Crystal; Case; Method; Remark; Result
reaction Ru(tmm)(CO)3* → Ru(CH2C(CH)CH2)(CO)3* + H* on Ru(10-15) precovered with 8.9 O per nm²; 1.69 nm² cell, tmm: trimethylenemethane; optB88-vdW//rev-vdW-DF2; "the same calculation in rev-vdW-DF2 missed its lab check on clean surfaces' barriers; the layer has a lower arrangement that the search missed; the layer rearranges into a higher form than its reference, and a lower one may exist; the search may have missed a lower arrangement of the layer; the barrier may be too low, as DFT didn't follow the whole path"; "energy of the transition state relative to the gas-phase reactant -1.33 eV; energy of the transition state less that on the clean surface, both relative to the gas 2.43 eV"
MoSi₂(112) surface reaction CO₂* → CO* + O* (tetragonal structure, Si-terminated slab, 7.3 at./nm² of preadsorbed O); 1.24 nm² cell; optB88-vdW//rev-vdW-DF2; "the same calculation in rev-vdW-DF2 missed its lab check on clean surfaces' barriers; the layer has a lower arrangement that the search missed; the surface itself rearranges; counts from the reactant's rearranged layer; the top may be too high, as its layer is in a higher form than the reactant's; may include a further rebuilding of the surface; any barrier to entering the layer is left out; only an estimate, as no saddle converged"; energy of the transition state relative to the gas-phase reactant -0.01 eV
reaction N2H4* → 2 NH2* on Mo(321) precovered with 1.2 PhEt per nm²; 1.67 nm² cell, PhEt: ethylbenzene; RPBE//rev-vdW-DF2; any barrier to entering the layer is left out; energy of the transition state relative to the gas-phase reactant -0.70 eV
loss of one H atom from adsorbed HCOOH to the Ir(211) surface, leaving COOH* and H*, at a CH₂CHCH₂ precoverage of 1.8 per nm²; 1.09 nm² cell; optB88-vdW//rev-vdW-DF2; "the same calculation in rev-vdW-DF2 missed its lab check on clean surfaces' barriers; any barrier to entering the layer is left out"; energy of the transition state relative to the gas-phase reactant -0.89 eV